Calculations on tetragonal FeV<sub>2</sub>O<sub>4</sub> (No. 141) with r²SCAN yield a theoretical density of 4.99 g/cm³ and an E<sub>coh</sub> per atom of 5.87 eV per atom. Experimentally, FeV2O4 (spinel, Fd-3m) has a density of 4.89 g/cm³ (X-ray density).

Calculations on tetragonal Cu<sub>4</sub>CrSe<sub>4</sub> (No. 121) with r²SCAN yield a theoretical density of 5.91 g/cm³, a formation energy with respect to competing phases of 89 meV/atom, an E<sub>coh</sub> per atom of 3.53 eV per atom and a DOS at the Fermi level of 0.32 per eV per atom.

Calculations on tetragonal NbV<sub>2</sub>B<sub>2</sub> (No. 127) with r²SCAN yield a theoretical density of 6.67 g/cm³, a formation energy with respect to competing phases of 29 meV/atom, an E<sub>coh</sub> per atom of 6.39 eV per atom and a DOS at the Fermi level of 0.33 per eV per atom.

Calculations on monoclinic CsCoFeO<sub>4</sub> (No. 5) with r2SCAN+U yield a theoretical density of 4.06 g/cm³.

Calculations on Co2NbSn (Fm-3m) with r2SCAN+rVV10 yield a theoretical density of 9.45 g/cm³, a formation energy with respect to competing phases of 83 meV/atom, an E<sub>coh</sub> per atom of 5.21 eV per atom and a DOS at the Fermi level of 0.35 per eV per atom. Experimentally, it has a density of 9.43 g/cm³ (AlCu2Mn type, X-ray density).

Calculations on triclinic NbIBr<sub>3</sub> (No. 2) with r2SCAN+rVV10 yield a theoretical density of 4.96 g/cm³, a formation energy with respect to competing phases of 27 meV/atom and an E<sub>coh</sub> per atom of 3.45 eV per atom.

With r2SCAN+U, we obtain for Li2AgFeCl6 (R-3) a theoretical density of 3.08 g/cm³ and a formation energy with respect to competing phases of 3 meV/atom.

With r2SCAN+rVV10, we obtain for rhombohedral dicopper sulfide (No. 166) a theoretical density of 6.06 g/cm³, a formation energy with respect to competing phases of 102 meV/atom and an E<sub>coh</sub> per atom of 3.90 eV per atom. When Cu2S (P21/c) is measured, the density is 5.8 g/cm³ (given as specific gravity). When Cu2S (phase not stated) is measured, the cohesive energy is 3.55 eV per atom (heats of formation).